r2SCAN+rVV10 gives tetraisopropoxohafnium adsorbed on amorphous SiO2 with 4.1 OH per nm² (1.45 nm² cell) (remark: not checked against measurements; one patch of a glass that a learned potential made; the slab has a lower form) an E$_{ads}$ of the molecule (negative = bound) of -1.68 eV.